Task: estimate the r2SCAN+U result for MnTiO4 (Cmmm).
Answer: average volume per atom 9.9 A^3/atom

Q: What does DFT-r2SCAN give for HfNi3 (I4/mmm)?
A: The average volume per atom is 12.6 A^3/atom.